First-principles data

The (211) surface of Ni2B (I4/mcm) was studied in the study of adsorption in HSE06 (starting from r2SCAN's structures), where its H adsorption energy (HSE06) equals -0.68 eV, its energy of adsorption of CO from the Heyd–Scuseria–Ernzerhof (HSE06) functional equals -1.79 eV and its HSE06 adsorption energy of H relative to that of CO equals 1.11 eV.
CsSc10Te12 (P-3) was studied in r²SCAN, where its mean atomic volume equals 28.5 Å³ per atom.
InLaNSb (R3m) was studied in r²SCAN, where its modulus of rigidity (G) equals 35 GPa and its tensile modulus equals 90 GPa.
Ge2I6Zn (Fdd2) was studied in HSE, where its theoretical band-gap energy equals 2.86 eV.